DFT results

* Ce-substituted Pbca ZrO2 (antipolar orthorhombic), Ce/(all cations) = 25%, zero external stress, random alloy modelled by one Zr24Ce8O64 SQS: HSE06 on r2SCAN+rVV10 geometries (remark: not checked against measurements) calculated band-gap energy (counting any defect levels) 3.84 eV